DFT results

- Fe6 Ge6 Y1 (P6/mmm): r2SCAN elastic constant (C11) 238 GPa, elastic constant (C12) 69.6 GPa, elastic constant (C13) 53.9 GPa, elastic constant (C33) 325 GPa, elastic constant (C44) 65.2 GPa
- Cr4 Nb1 Zr1 (F4̄3m): r2SCAN interband ε2 (3 eV) 24, interband ε2 (5 eV) 12
- As1 Ca1 Zr1 (P4/nmm): r2SCAN nearest neighbours (Zr–As) 2.92 Å, nearest neighbours (Ca–As) 3.06 Å
- Lu1 Ni2 O4 (Fd3̄m): r2SCAN+U electrons per atom (filled shells, Lu 5d) 1.3, band centre from the Fermi level (filled shells, Lu 5d) -3.48 eV, electrons per atom (filled shells, Lu 4f) 14, band centre from the Fermi level (filled shells, Lu 4f) -2.66 eV, electrons per atom (filled shells, Ni 3d) 8.1, band centre from the Fermi level (filled shells, Ni 3d) -3.03 eV